{"formula": "DyHI₂", "sg": "R3m", "xc": "r2SCAN+rVV10", "electron effective mass m* [m_0]": 0.77}
{"formula": "LiAg(NO3)2", "sg": "C2/c", "xc": "r2SCAN meta-GGA", "electron effective mass m* [m_0]": 1.90}
{"formula": "RbKH2Br4", "sg": "I422", "xc": "r2SCAN+rVV10", "electron effective mass m* [m_0]": 0.36}
{"formula": "Na₃B₆O₁₀Cl", "sg": "P2₁2₁2₁", "xc": "r2SCAN meta-GGA", "electron effective mass m* [m_0]": 0.59}
{"formula": "In₂ThCl₆", "sg": "P2₁/c", "xc": "r2SCAN+rVV10", "electron effective mass m* [m_0]": 7.60}
{"formula": "NaSr₃Cl₇", "sg": "Cmcm", "xc": "r2SCAN+rVV10", "electron effective mass m* [m_0]": 0.46}
{"formula": "sodium amidoborane", "sg": "Pbca", "xc": "r2SCAN+rVV10", "electron effective mass m* [m_0]": 0.73}
{"formula": "Ag2SnCl6", "sg": "R-3", "xc": "r2SCAN+rVV10", "electron effective mass m* [m_0]": 0.71}
{"formula": "MgSbO₂Br", "sg": "P2₁/m", "xc": "r2SCAN+rVV10", "electron effective mass m* [m_0]": 1.20}
{"formula": "AgSc₅Te₈", "sg": "F4̄3m", "xc": "r2SCAN+rVV10", "electron effective mass m* [m_0]": 0.68}
{"formula": "zirconium selenite", "sg": "P3̄m1", "xc": "r2SCAN+rVV10", "electron effective mass m* [m_0]": 1.10}
{"formula": "C₆H₁₀NNaO₉S", "sg": "P1̄", "xc": "r2SCAN+rVV10", "electron effective mass m* [m_0]": 27.00}
{"formula": "RbZn(SO₄)Cl", "sg": "P2₁/c", "xc": "r2SCAN meta-GGA", "electron effective mass m* [m_0]": 0.53}
{"formula": "K₂TlScF₆", "sg": "R3̄", "xc": "r2SCAN meta-GGA", "electron effective mass m* [m_0]": 1.40}
{"formula": "BPSe4", "sg": "I-4", "xc": "r2SCAN meta-GGA", "electron effective mass m* [m_0]": 1.00}
{"formula": "SrBi2S4", "sg": "Pnma", "xc": "r2SCAN+rVV10", "electron effective mass m* [m_0]": 0.75}
{"formula": "weberite Na₂CuInF₇", "xc": "r2SCAN meta-GGA", "electron effective mass m* [m_0]": 17.00}
{"formula": "K₂CaCdAs₂", "sg": "P4̄m2", "xc": "r2SCAN+rVV10", "electron effective mass m* [m_0]": 0.16}
{"formula": "Ag₃IrF₇", "sg": "Cm", "xc": "r2SCAN meta-GGA", "electron effective mass m* [m_0]": 12.00}
{"formula": "Li₂ErTmS₄", "sg": "P2/m", "xc": "r2SCAN meta-GGA", "electron effective mass m* [m_0]": 0.48}
{"formula": "Gd3(BO3)S3", "sg": "P-1", "xc": "r2SCAN meta-GGA", "electron effective mass m* [m_0]": 0.77}
{"formula": "RbYVCl₆", "sg": "P3̄1c", "xc": "r2SCAN+U+rVV10", "electron effective mass m* [m_0]": 6.00}
{"formula": "BiMnInO₆", "sg": "P3̄1c", "xc": "r2SCAN+U", "electron effective mass m* [m_0]": 0.39}
{"formula": "Li2BiSbSe4", "sg": "P2/m", "xc": "r2SCAN meta-GGA", "electron effective mass m* [m_0]": 0.23}
{"formula": "Nb2Co2GaSb", "sg": "I-42d", "xc": "r2SCAN meta-GGA", "electron effective mass m* [m_0]": 0.61}
{"formula": "Rb₃Bi₃USe₈", "sg": "R3̄m", "xc": "r2SCAN+rVV10", "electron effective mass m* [m_0]": 9.30}
{"formula": "Fr₂NaAcI₆", "sg": "Fm3̄m", "xc": "r2SCAN+rVV10", "electron effective mass m* [m_0]": 0.59}
{"formula": "Fe₆O₇F₅", "sg": "Pm", "xc": "r2SCAN+U", "electron effective mass m* [m_0]": 1.30}
{"formula": "MgTi₂O₄", "sg": "P2₁", "xc": "r2SCAN+U", "electron effective mass m* [m_0]": 3.70}
{"formula": "CuScHfS4", "sg": "Imma", "xc": "r2SCAN meta-GGA", "electron effective mass m* [m_0]": 0.23}
{"formula": "PbLaO₂(NO₃)", "sg": "Cm", "xc": "r2SCAN+rVV10", "electron effective mass m* [m_0]": 3.70}
{"formula": "Mg₃Al₇Si₄O₂₂", "sg": "Amm2", "xc": "r2SCAN meta-GGA", "electron effective mass m* [m_0]": 12.00}